| crystal | symmetry | functional | result |
|---|---|---|---|
| Li11Ti24N36 | Pmmm, No. 47 | r²SCAN | magnetization M 0.00 Bohr magnetons per atom |
| Lu2Hf3N6 | C2/m, No. 12 | HSE | calculated direct band gap 2.01 eV; bandgap calculated with spin–orbit coupling (SOC) 1.36 eV |
| Cd3BeTe4 | P63mc, No. 186 | r2SCAN+rVV10 | elastic shear modulus 17 GPa; modulus of elasticity 46 GPa |
| MgRuAl2 | P4/mmm, No. 123 | r²SCAN | bulk modulus K 110 GPa |
| Li2Ag2Zn2GeSiO8 | P-4 | HSE | bandgap calculated with spin–orbit coupling (SOC) 2.56 eV; mass density 5.11 g/cm^3; E_hull (compound itself excluded from the hull) 34 meV atom⁻¹ |
| HfCo3B2 | P6/mmm, No. 191 | r²SCAN | elastic shear modulus 176 GPa; modulus of elasticity 434 GPa |
| Mg5Co2O8 | Immm, No. 71 | r2SCAN+U | mass density 4.18 g/cm^3; E_hull (compound itself excluded from the hull) 49 meV atom⁻¹ |
| U4Zr5C9 (310) surface | C2/m, No. 12 | r²SCAN | work function Φ 2.65 eV |